{"compound": "TeSeO", "space_group": "P2₁/m", "method": "r²SCAN+rVV10", "V_zz at the Te nucleus [×10²¹ V/m²]": -31.5, "Te-site field-gradient asymmetry parameter": 0.15, "V_zz at the Se nucleus [×10²¹ V/m²]": -40.3, "Se-site field-gradient asymmetry parameter": 0.26, "V_zz at the O nucleus [×10²¹ V/m²]": 11.1, "O-site field-gradient asymmetry parameter": 0.45}